Computed values

NaScH4 (space group Cmcm) | GAM | conduction-band effective mass: 1.93 m_0
Pb5Se4Te (space group R-3m), under 2 GPa | HISS | computed direct band gap: 0.822 eV
WMoRuCo (space group Pmm2) | MACE-MPA-0 (machine-learned potential) | ΔHf: 0.07 eV/atom
AgBGeO4 (space group I-4) | HSE06 | computed band gap: 3.69 eV
ScHf3Ti2 (space group P-62m) | r2SCAN | phonon-limited in-plane resistivity ρab at 300 K: 43.27 uOhm cm | phonon contribution to the c-axis resistivity at 300 K: 56.21 uOhm cm | EPC constant λ: 0.350 | electronic mean free path ℓ at 300 K: 4.215 nm
BaLa2SnO6 (space group R3), +3% uniaxial strain parallel to [0001] | r2SCAN | E_strained − E_unstrained: 3.191 meV atom⁻¹ | σ (uniaxial, tension positive): 2.051 GPa
Ni4CuAgAl2 (space group Cmmm) | HSE06 | mean density of states in a window of roughly ±0.4 eV centred on EF: 0.257 states/eV per atom | VRH shear modulus G: 63.63 GPa | Hill-averaged Young's modulus: 169.2 GPa | maximum phonon frequency at Γ (simulation cell): 317.0 cm⁻¹ | Ni2CuAl–Ni2AgAl mixing energy (I4/mmm endmembers as reference): 9.582 meV atom⁻¹ | polycrystalline Poisson's ratio ν (Hill average): 0.329
BaAu2P4 (space group Fddd) | HISS | computed band gap: 0.85 eV
La2AgMg (space group Amm2) | r2SCAN | θD from elastic constants: 165.3 K
Na2LiZr3Rh3Sn3 (space group Imm2) | PBEsol (remark: doubtful) | conduction-band effective mass: 1.85 m_0
cesium nitrate (space group Pmmn), (100) in-plane biaxial strain of +2% | LDA | orientationally averaged electronic relative permittivity εr,∞: 2.482 | zero-frequency electronic refractive index (directional average): 1.575; vs expt.: unstrained CsNO3 (hexagonal, P31): refractive index = 1.55
Cs4Ba3SrBi4 (space group I-42m) | PBE0+SOC | volume: 54.7 Å³/atom